Calculations on the etch step (*O)3Si(SH) + HF(g) + H2O(g) → (*O)3SiF + H2O(g) + H2S(g) (HF replacing SH, with H2O as the proton's relay) on α-cristobalite SiO2 cut along the (101) plane and hydroxylated to 4.9 Q³ Si–OH groups per nm² (lateral cell size: 1.63 nm²) with rev-vdW-DF2//r2SCAN+rVV10 (remark: not checked against measurements) yield a total binding energy of the two coadsorbed reactants relative to the free molecules and surface (negative if bound) of -1.31 eV.